Calculated properties

- Nb4B2SnP in P-6m2, No. 187: SevenNet-l3i5 (machine-learned potential) elastic constant C44 80.20 GPa, Poisson's ratio (Hill average) 0.311, longitudinal speed of sound in a polycrystal 5.734 km/s, transverse speed of sound in a polycrystal 3.003 km/s, elastic Debye temperature 402.8 K
- YPd2Al in P6_3/mmc, No. 194, sheared by +2.25% between the [11-20] and [1-100] axes: HSE03 density of states within about 0.2 eV of the Fermi level 0.486 states/eV per atom, energy relative to the unstrained cell 0.534 meV/atom, shear stress 0.552 GPa
- CoW in Pm-3m: WC (remark: not the ground state) volume 13.2 Å³ per atom
- Ca3N2 in P-3m1, No. 164, +2.4% biaxial strain parallel to (10-10), zero out-of-plane strain: HSE06 mean distance to the nearest neighbour 2.432 Å, shortest distance from Ca to its first shell of neighbours 2.356 Å, longest distance from Ca to its first shell of neighbours 2.798 Å
- SrLaAu2P2 in P-3m1, No. 164, under uniaxial strain of -2.4% in the [11-20] direction: HSE12s density of states within about 0.2 eV of the Fermi level 0.309 states/eV per atom, energy relative to the unstrained cell 5.980 meV/atom, uniaxial stress, positive in tension -3.405 GPa
- ceria (CeO2) in Fm-3m, No. 225, -2.4% biaxial strain parallel to (001), zero out-of-plane strain: PBEsol mean distance to the nearest neighbour 2.303 Å, shortest distance from O to its first shell of neighbours 2.303 Å, longest distance from O to its first shell of neighbours 2.303 Å
- half-Heusler ZrPtSn: PBEsol formation energy -1.07 eV per atom
- Nb4PdAg in Cmmm, No. 65: r2SCAN+SOC formation energy -0.08 eV per atom